Calculated properties

[DD-RSH-CAM] cubic La2O3, substitutional S on the O site (S_O): dNN(S–O) at q = +6 = 1.50 Å, off-center displacement of S (charge state +6) = 2.60 Å, dNN(S–O) at q = +2 = 1.67 Å, off-center displacement of S (charge state +2) = 1.79 Å, dNN(S–La) at q = 0 = 2.66 Å, off-center displacement of S (charge state 0) = 0.48 Å